First-principles data

According to ωB97M-V/C-PCM//B3LYP-D4, the aqueous cleavage of the Si-N bond of Si(NHSiH3)2F-NHSiH3 (a cluster model of silicon nitride) by F⁻ with NH4⁺ (3 further explicit waters, etchant at 1 mol/L, its parts already together, associative path) (remark: this method missed its lab check) has a G(reactant complex) − G(separated reactants) at 25 °C of 27.8 kJ/mol, a ΔG‡(TS1) vs. separated reactants (Si–F formation, 25 °C) of 48.7 kJ/mol, a ΔG for forming the first intermediate, an adduct, from the separate reactants at 25 °C of 5.6 kJ/mol, a relative free energy of the second transition structure (H transfer) at 25 °C, with the sum of the isolated reactants set to zero of 34.1 kJ/mol, a relative free energy at 25 °C of the adduct formed as the second intermediate, with the sum of the isolated reactants set to zero of 21.6 kJ/mol and a relative Gibbs energy of TS3 (Si-N scission, 25 °C, separated reactants = 0) of 33.6 kJ/mol.

At the r2SCAN-D4/SMD//B3LYP-D4 level, the aqueous cleavage of the Ge-H bond of GeH(GeH3)2-H (a cluster model of germanium) by two HF (3 further explicit waters, etchant at 1 mol/L, its parts already together, direct path with no adduct) (remark: this method missed its lab check) shows a G(reactant complex) − G(separated reactants) at 25 °C of 29.8 kJ/mol, a ΔG_TS relative to the free reactants at 25 °C (Ge–F formed, Ge–H broken, 4 H transferred) of 125.3 kJ/mol and a G(product complex) − G(separated reactants) at 25 °C of 25.6 kJ/mol.

At the ωB97M-V/C-PCM//B3LYP-D4 level, In-As bond breaking by H2O in the water-solvated In(OH)₂(H₂O)-AsH₂ cluster model of InAs (3 extra explicit H2O, pure water, hydrolysis reaction) (remark: this method missed its lab check; includes the metal's uptake of water; the metal may hold too few waters) shows a G(reactant complex) − G(separated reactants) at 25 °C of -11.4 kJ/mol, a free energy of activation for step 1 (hydrogen transfer) relative to the separate reactants at 25 °C of 102.6 kJ/mol, a free energy of the intermediate with respect to the isolated reactants at 25 °C (bond unbroken, no new group on the metal center except water) of 48.0 kJ/mol, a G_rel(TS2) at 25 °C (In–As bond rupture, isolated reactants = 0) of 58.9 kJ/mol and a G(product complex) − G(separated reactants) at 25 °C of 53.7 kJ/mol.

At the ωB97M-V/C-PCM//B3LYP-D4 level, H₃O⁺-assisted cleavage of the Hf–N bond in Hf(OH)₃-NHHf(OH)₃ (a model cluster for the oxidized hafnium nitride surface) by HF in water (with 3 extra waters treated explicitly, 1 mol L⁻¹ preassembled etchant, metal first coordinates the incoming group) (remark: this method missed its lab check; includes the metal's uptake of water; the metal may hold too few waters; forms with a further bridge, which can be much lower, were left out) shows a G(reactant complex) − G(separated reactants) at 25 °C of -217.1 kJ/mol, a ΔG‡(TS1) vs. separated reactants (Hf–F formation, 25 °C) of -187.8 kJ/mol, a Gibbs free energy of the intermediate (bond intact, new non-water ligand on the metal) relative to the separated reactants at 25 °C of -276.7 kJ/mol and a G(product complex) − G(separated reactants) at 25 °C of -337.5 kJ/mol.

According to PBE0-D3(BJ)/SMD//B3LYP-D4, Si-Cl bond scission by H₃PO₄ in the halogen-etched Si model cluster Si(SiH₃)₃-Cl in water (plus 3 explicit H2O, etchant conc. 1 M, proceeding associatively) (remark: this method missed its lab check) has a G(reactant complex) − G(separated reactants) at 25 °C of 28.7 kJ/mol, a ΔG‡(TS1) vs. separated reactants (Si–O formation, 25 °C) of 31.6 kJ/mol, a ΔG of the adduct intermediate with respect to the separate reactants at 25 °C of 21.2 kJ/mol and a G(product complex) − G(separated reactants) at 25 °C of 13.0 kJ/mol.

According to ωB97M-V/C-PCM//B3LYP-D4, Ge-Si scission by HF with HOAc (aqueous, SiGe modeled as the cluster Ge(SiH₃)(OH)₂-SiH₃) (associative route in 1 M pre-associated etchant with 3 extra explicit solvent waters) (remark: this method missed its lab check) has a G(reactant complex) − G(separated reactants) at 25 °C of 34.7 kJ/mol, a G(TS1) − ΣG(isolated reactants) at 25 °C (Ge–F bond formation and 2 H transfers) of 80.3 kJ/mol, a ΔG of the adduct intermediate with respect to the separate reactants at 25 °C of 49.4 kJ/mol, a free energy of the second transition state (Ge–Si bond breaking and hydrogen transfer) with respect to the isolated reactants at 25 °C of 154.0 kJ/mol and a G(product complex) − G(separated reactants) at 25 °C of -16.7 kJ/mol.

According to PBE0-D3(BJ)/SMD//B3LYP-D4, the cleavage of the Si–N bond of the silicon nitride cluster model Si(NH₂)F₂-NHSiH₃ by HF in aqueous solution (plus 3 explicit H2O, etchant conc. 1 M, proceeding associatively) (remark: this method missed its lab check) has a G(reactant complex) − G(separated reactants) at 25 °C of 20.0 kJ/mol, a G(TS1) − ΣG(isolated reactants) at 25 °C (Si–F bond formation and 4 H transfers) of 39.8 kJ/mol, a ΔG for forming the first intermediate, an adduct, from the separate reactants at 25 °C of -40.0 kJ/mol, a Gibbs energy of the Si–O bond-forming transition state (TS2) at 25 °C measured from the reactants at infinite separation of -10.1 kJ/mol, a relative free energy at 25 °C of the adduct formed as the second intermediate, with the sum of the isolated reactants set to zero of -22.4 kJ/mol and a ΔG(separated reactants → TS3) at 25 °C with 3 H transfers in TS3 of -12.8 kJ/mol.

At the LC-ωPBE-D3(BJ)/SMD//B3LYP-D4 level, the aqueous cleavage of the In-Sb bond of InCl2(H2O)-SbH2 (a cluster model of InSb) by HF (3 further explicit waters, etchant at 1 mol/L, a path on which the metal first binds the new group) (remark: this method missed its lab check; includes the metal's uptake of water; the metal may hold too few waters) shows a G(reactant complex) − G(separated reactants) at 25 °C of 9.7 kJ/mol, a ΔG‡(TS1) vs. separated reactants (In–F formation, 25 °C) of 30.4 kJ/mol, a Gibbs free energy of the first intermediate (bond intact, new non-water ligand on the metal) relative to the separated reactants at 25 °C of 18.1 kJ/mol, a relative free energy of the second transition structure (H transfer) at 25 °C, with the sum of the isolated reactants set to zero of 81.7 kJ/mol, a free energy of intermediate 2, with the bond unbroken and a new non-aqua ligand on the metal centre, relative to the isolated reactants at 25 °C of 34.7 kJ/mol and a G(product complex) − G(separated reactants) at 25 °C of 29.3 kJ/mol.

According to ωB97M-V/C-PCM//B3LYP-D4, the aqueous cleavage of the Si-O bond of SiF2-O in the ring SiF2O(SiH2O)2 (a cluster model of strained SiO2) by HF with H3O⁺ (associative route in 1 M pre-associated etchant with 3 extra explicit solvent waters) (remark: this method missed its lab check) has a G(reactant complex) − G(separated reactants) at 25 °C of 34.6 kJ/mol, a free energy of TS1 (Si–F formation with H transfer) relative to the isolated reactants at 25 °C of 84.2 kJ/mol, a ΔG for forming the first intermediate, an adduct, from the separate reactants at 25 °C of 80.9 kJ/mol, a relative free energy at 25 °C of the adduct formed as the second intermediate, with the sum of the isolated reactants set to zero of 40.4 kJ/mol and a G(product complex) − G(separated reactants) at 25 °C of 15.1 kJ/mol.

According to PBE0-D3(BJ)/SMD//B3LYP-D4, the aqueous cleavage of the Si-C bond of Si(NH2)3-CH2SiH3 (a cluster model of SiCN) by HF2⁻ (3 further explicit waters, etchant at 1 mol/L, associative path) (remark: this method missed its lab check) has a G(reactant complex) − G(separated reactants) at 25 °C of 11.1 kJ/mol, a ΔG‡(TS1) vs. separated reactants (Si–F formation, 25 °C) of 31.8 kJ/mol, a ΔG for forming the first intermediate, an adduct, from the separate reactants at 25 °C of -16.0 kJ/mol, a ΔG(TS2, Si–O formation + H transfer) vs. separated reactants at 25 °C of 75.5 kJ/mol, a relative free energy at 25 °C of the adduct formed as the second intermediate, with the sum of the isolated reactants set to zero of 3.8 kJ/mol and a Gibbs energy of the third transition state relative to the separated reactants (Si-C breaks and H transfer, 25 °C) of 96.1 kJ/mol.

According to r2SCAN-D4/SMD//B3LYP-D4, silicon–hydrogen bond cleavage by the OH⁻ ion in water for silicon modeled as a Si(SiH₃)₃-H cluster (plus 3 explicit H2O, etchant conc. 1 M, proceeding associatively) (remark: this method missed its lab check) has a G(reactant complex) − G(separated reactants) at 25 °C of 34.3 kJ/mol, a ΔG‡(TS1) vs. separated reactants (Si–O formation, 25 °C) of 52.4 kJ/mol, a ΔG of the adduct intermediate with respect to the separate reactants at 25 °C of 39.5 kJ/mol, a free energy of the second transition state (Si–H bond breaking and hydrogen transfer) with respect to the isolated reactants at 25 °C of 64.7 kJ/mol and a G(product complex) − G(separated reactants) at 25 °C of -55.0 kJ/mol.

At the PBE0-D3(BJ)/SMD//B3LYP-D4 level, the aqueous cleavage of the Si-N bond of SiF3-N(SiH3)2 (a cluster model of silicon nitride) by HO2⁻ (keeping its O-O bond) (plus 3 explicit H2O, etchant conc. 1 M, proceeding associatively) (remark: this method missed its lab check) shows a G(reactant complex) − G(separated reactants) at 25 °C of 26.2 kJ/mol, a ΔG for forming the first intermediate, an adduct, from the separate reactants at 25 °C of -53.1 kJ/mol, a Gibbs energy of the Si–O bond-forming transition state (TS2) at 25 °C measured from the reactants at infinite separation of -16.5 kJ/mol, a relative free energy at 25 °C of the adduct formed as the second intermediate, with the sum of the isolated reactants set to zero of -20.7 kJ/mol, a ΔG(separated reactants → TS3) at 25 °C with 4 H transfers in TS3 of 5.1 kJ/mol and a relative free energy ΔG of the adduct INT3 at 25 °C with the separated reactants as reference of -38.4 kJ/mol.

At the LC-ωPBE-D3(BJ)/SMD//B3LYP-D4 level, the reaction in which H₂O₂ in water oxidizes the silicon–germanium bond of the SiGe model cluster SiH(OH)₂-GeH₃ (stepwise oxidation mechanism, 3 additional explicit waters, etchant concentration 1 mol/L) (remark: this method missed its lab check) shows a G(reactant complex) − G(separated reactants) at 25 °C of 25.5 kJ/mol, a ΔG for forming the first intermediate, an adduct, from the separate reactants at 25 °C of 84.2 kJ/mol, a relative free energy at 25 °C of the adduct formed as the second intermediate, with the sum of the isolated reactants set to zero of 56.5 kJ/mol, a Gibbs energy of the third transition state relative to the separated reactants (Ge-O forms, Si-Ge breaks, O-O breaks and H transfer, 25 °C) of 116.8 kJ/mol and a G(product complex) − G(separated reactants) at 25 °C of -453.2 kJ/mol.

At the r2SCAN-D4/SMD//B3LYP-D4 level, the aqueous cleavage of the Si-H bond of Si(SiH3)(SnH3)(OH)-H (a cluster model of SiGeSn) by HF (3 further explicit waters, etchant at 1 mol/L, associative path) (remark: this method missed its lab check) shows a G(reactant complex) − G(separated reactants) at 25 °C of 15.0 kJ/mol, a G(TS1) − ΣG(isolated reactants) at 25 °C (Si–F bond formation and 2 H transfers) of 52.3 kJ/mol, a ΔG of the adduct intermediate with respect to the separate reactants at 25 °C of 32.7 kJ/mol, a free energy of the second transition state (Si–H bond breaking and hydrogen transfer) with respect to the isolated reactants at 25 °C of 49.8 kJ/mol and a G(product complex) − G(separated reactants) at 25 °C of -71.5 kJ/mol.

At the PBE0-D3(BJ)/SMD//B3LYP-D4 level, Si nitride Si-N bond cleavage by F⁻ (Si(OH)₃-NH₂ cluster, water as solvent) (plus 3 explicit H2O, etchant conc. 1 M, proceeding associatively) (remark: this method missed its lab check) shows a G(reactant complex) − G(separated reactants) at 25 °C of 10.8 kJ/mol, a ΔG‡(TS1) vs. separated reactants (Si–F formation, 25 °C) of 41.6 kJ/mol, a ΔG for forming the first intermediate, an adduct, from the separate reactants at 25 °C of 32.6 kJ/mol, a relative free energy of the second transition structure (H transfer) at 25 °C, with the sum of the isolated reactants set to zero of 40.6 kJ/mol, a relative free energy at 25 °C of the adduct formed as the second intermediate, with the sum of the isolated reactants set to zero of 25.1 kJ/mol and a TS3 free energy referenced to the free reactants (H transfer, 25 °C) of 26.3 kJ/mol.

At the PBE0-D3(BJ)/SMD//B3LYP-D4 level, the aqueous oxidation of the Ge-Ge bond of GeH(GeH3)(SiH3)-GeH3 (a cluster model of SiGe) by HO2⁻ (3 further explicit waters, etchant at 1 mol/L, one-step oxidation) (remark: this method missed its lab check) shows a G(reactant complex) − G(separated reactants) at 25 °C of 16.0 kJ/mol, a Gibbs energy of the transition state relative to the separated reactants (2 Ge-O bonds form, Ge-Ge breaks and O-O breaks, 25 °C) of 110.0 kJ/mol and a G(product complex) − G(separated reactants) at 25 °C of -300.0 kJ/mol.

At the r2SCAN-D4/SMD//B3LYP-D4 level, H₃PO₄ attack on a Sc(OH)F(H₂O)-OSc(OH)₂(H₂O) cluster representing Sc₂O₃ with Sc–O bond rupture in aqueous medium (3 extra explicit H2O, [etchant] = 1 M, incoming ligand coordinates to the metal first) (remark: this method missed its lab check; includes the metal's uptake of water; the metal may hold too few waters; forms with a further bridge, which can be much lower, were left out) shows a G(reactant complex) − G(separated reactants) at 25 °C of -100.3 kJ/mol, a ΔG‡(TS1) vs. separated reactants (Sc–O formation, 25 °C) of -94.4 kJ/mol, a Gibbs free energy of the first intermediate (bond intact, new non-water ligand on the metal) relative to the separated reactants at 25 °C of -136.7 kJ/mol, a free energy of intermediate 2, with the bond unbroken and a new non-aqua ligand on the metal centre, relative to the isolated reactants at 25 °C of -112.5 kJ/mol and a G(product complex) − G(separated reactants) at 25 °C of -112.2 kJ/mol.

According to ωB97M-V/SMD//B3LYP-D4, silicon–oxygen bond rupture by the combined action of HF and HCl in water for the Si(OSiH₃)₂(CH₃)–OSiH₃ cluster representing a low-k organosilicate (associative route in 1 M pre-associated etchant with 3 extra explicit solvent waters) (remark: this method missed its lab check) has a G(reactant complex) − G(separated reactants) at 25 °C of 30.5 kJ/mol, a G(TS1) − ΣG(isolated reactants) at 25 °C (Si–F bond formation and 3 H transfers) of 75.4 kJ/mol, a ΔG for forming the first intermediate, an adduct, from the separate reactants at 25 °C of 53.0 kJ/mol, a relative free energy at 25 °C of the adduct formed as the second intermediate, with the sum of the isolated reactants set to zero of 53.9 kJ/mol and a G(product complex) − G(separated reactants) at 25 °C of 17.4 kJ/mol.

At the r2SCAN-D4/SMD//B3LYP-D4 level, the aqueous cleavage of the Si-Ge bond of Si(OSiH3)(GeH3)2-GeH3 (a cluster model of SiGe under its native oxide) by HF (3 further explicit waters, etchant at 1 mol/L, associative path) (remark: this method missed its lab check) shows a G(reactant complex) − G(separated reactants) at 25 °C of 27.3 kJ/mol, a G(TS1) − ΣG(isolated reactants) at 25 °C (Si–F bond formation and 2 H transfers) of 61.6 kJ/mol, a ΔG of the adduct intermediate with respect to the separate reactants at 25 °C of 64.1 kJ/mol, a free energy of the second transition state (Si–Ge bond breaking and hydrogen transfer) with respect to the isolated reactants at 25 °C of 80.7 kJ/mol and a G(product complex) − G(separated reactants) at 25 °C of -41.6 kJ/mol.

According to PBE0-D3(BJ)/SMD//B3LYP-D4, the aqueous cleavage of the Si-O bond of Si(OH)3-OSiH3 (a cluster model of SiO2) by OH⁻ (no further explicit waters, etchant at 1 mol/L, associative path) (remark: this method missed its lab check; with so few waters the separated reactants lie too high, so the etchant seems too reactive) has a G(reactant complex) − G(separated reactants) at 25 °C of -56.0 kJ/mol, a ΔG‡(TS1) vs. separated reactants (Si–O formation, 25 °C) of 2.6 kJ/mol, a ΔG of the adduct intermediate with respect to the separate reactants at 25 °C of -42.5 kJ/mol, a G_rel(TS2) at 25 °C (Si–O bond rupture, isolated reactants = 0) of -21.9 kJ/mol and a G(product complex) − G(separated reactants) at 25 °C of -55.9 kJ/mol.

According to LC-ωPBE-D3(BJ)/SMD//B3LYP-D4, HCl attack on a Zr(OH)₂F-OZr(OH)₃ cluster representing ZrO₂ with Zr–O bond rupture in aqueous medium (with 3 extra waters treated explicitly, 1 mol L⁻¹ preassembled etchant, metal first coordinates the incoming group) (remark: this method missed its lab check; includes the metal's uptake of water; the metal may hold too few waters; forms with a further bridge, which can be much lower, were left out) has a G(reactant complex) − G(separated reactants) at 25 °C of -95.0 kJ/mol, a ΔG‡(TS1) vs. separated reactants (Zr–Cl formation, 25 °C) of -79.4 kJ/mol, a Gibbs free energy of the intermediate (bond intact, new non-water ligand on the metal) relative to the separated reactants at 25 °C of -122.9 kJ/mol, a G_rel(TS2) at 25 °C (Zr–O bond rupture, isolated reactants = 0) of -70.1 kJ/mol and a G(product complex) − G(separated reactants) at 25 °C of -88.9 kJ/mol.

According to ωB97M-V/C-PCM//B3LYP-D4, Si-N hydrolysis in Si(NH₂)₂(OH)-NHSiH₃ (SiN cluster model, aqueous, ethylenediamine-assisted) (plus 3 explicit H2O, etchant conc. 1 M, proceeding associatively) (remark: this method missed its lab check) has a G(reactant complex) − G(separated reactants) at 25 °C of 24.0 kJ/mol, a free energy of TS1 (Si–O formation with H transfer) relative to the isolated reactants at 25 °C of 62.5 kJ/mol, a ΔG for forming the first intermediate, an adduct, from the separate reactants at 25 °C of 52.5 kJ/mol, a relative free energy of the second transition structure (H transfer) at 25 °C, with the sum of the isolated reactants set to zero of 72.0 kJ/mol, a relative free energy at 25 °C of the adduct formed as the second intermediate, with the sum of the isolated reactants set to zero of 7.4 kJ/mol and a ΔG(separated reactants → TS3) at 25 °C with 2 H transfers in TS3 of 62.0 kJ/mol.

At the PBE0-D3(BJ)/SMD//B3LYP-D4 level, the aqueous cleavage of the Si-O bond of Si-OH at a corner of the cage Si4O6, whose other corners bear H (a cluster model of SiO2) by F⁻ (3 further explicit waters, etchant at 1 mol/L, associative path) (remark: this method missed its lab check) shows a G(reactant complex) − G(separated reactants) at 25 °C of 8.9 kJ/mol, a ΔG‡(TS1) vs. separated reactants (Si–F formation, 25 °C) of 39.1 kJ/mol, a ΔG for forming the first intermediate, an adduct, from the separate reactants at 25 °C of 2.9 kJ/mol, a Gibbs energy of the Si–O bond-forming transition state (TS2) at 25 °C measured from the reactants at infinite separation of 27.5 kJ/mol, a relative free energy at 25 °C of the adduct formed as the second intermediate, with the sum of the isolated reactants set to zero of 20.8 kJ/mol and a ΔG(separated reactants → TS3) at 25 °C with 3 H transfers in TS3 of 46.8 kJ/mol.

According to LC-ωPBE-D3(BJ)/SMD//B3LYP-D4, Si-Ge bond breaking by OH⁻(aq) in SiGe modeled as a SiH₂(OH)-Ge(GeH₃)₃ cluster (plus 3 explicit H2O, etchant conc. 1 M, proceeding associatively) (remark: this method missed its lab check) has a G(reactant complex) − G(separated reactants) at 25 °C of -8.0 kJ/mol, a ΔG‡(TS1) vs. separated reactants (Si–O formation, 25 °C) of 48.1 kJ/mol, a ΔG for forming the first intermediate, an adduct, from the separate reactants at 25 °C of 17.5 kJ/mol, a G_rel(TS2) at 25 °C (Si–Ge bond rupture, isolated reactants = 0) of 34.0 kJ/mol, a G_rel of intermediate 2 after bond scission and attachment of a new group to the center (25 °C, reference: separated reactants) of -24.0 kJ/mol and a TS3 free energy referenced to the free reactants (H transfer, 25 °C) of -2.6 kJ/mol.